First-principles data

compound, method, remark, result
29.9Al2O3-49.4BaO-20.8HfO2 glass (mol%), r2SCAN+rVV10, a learned potential made the glass; this method failed its lab check; its conductivities tend to be low, κ_AF at 100 K 0.310 W/m-K; κ_AF at 150 K 0.412 W/m-K; κ_AF at 200 K 0.483 W/m-K; κ_AF at 250 K 0.533 W/m-K; κ_AF at 400 K 0.616 W/m-K; κ_AF at 500 K 0.642 W/m-K
Ge43Sb23Te34 glass, r2SCAN with HSE06's shift, a learned potential made the glass, refractive index at a wavelength of 1550 nm 5.241
Sb47Ge23Te30 glass, r2SCAN+rVV10, a learned potential made the glass, harmonic c_V at 100 K 0.177 J/g·K; harmonic c_V at 150 K 0.199 J/g·K; harmonic c_V at 200 K 0.208 J/g·K; harmonic c_V at 250 K 0.213 J/g·K; harmonic c_V at 300 K 0.216 J/g·K; harmonic c_V at 400 K 0.219 J/g·K
SiO1.556N0.296 glass, r2SCAN+rVV10, a learned potential made the glass; the cells have voids; this method failed its lab check; its conductivities tend to be low, κ_AF at 100 K 0.451 W/m-K; κ_AF at 150 K 0.657 W/m-K; κ_AF at 200 K 0.804 W/m-K; κ_AF at 250 K 0.911 W/m-K; κ_AF at 400 K 1.11 W/m-K; κ_AF at 500 K 1.18 W/m-K